crystal & symmetry & functional & transverse elastic wave velocity in the polycrystal [km/s] & Debye characteristic temperature from elastic data [K] \\
\hline
Ta$_4$Pd$_3$Pt$_3$ & Cmmm & MACE-MPA-0 (machine-learned potential) & 2.032 & 268.3 \\
PbTi$_2$O$_5$ & Pmmn & GGA-PBEsol & 2.474 & 340.8 \\
AlIn3Sb2Bi2 & Fmm2 & PET-OMat-S (machine-learned potential) & 1.704 & 170.6 \\
Zn$_7$Se$_4$S$_2$Te & Cm & PET-OMAD-S (machine-learned potential) & 2.355 & 278.9 \\
Ta$_5$NbRu$_2$ & I4/mmm & PET-OMAD-S (machine-learned potential) & 2.239 & 294.0 \\
Ba$_5$Te$_3$SSe & Cm & GGA-PBEsol & 1.973 & 193.8 \\
CuAgIn2S4 & I-4 & GGA-PBEsol & 2.050 & 244.4 \\
GaPOTeSe$_2$ & P1 & GGA-PBEsol & 1.793 & 202.8 \\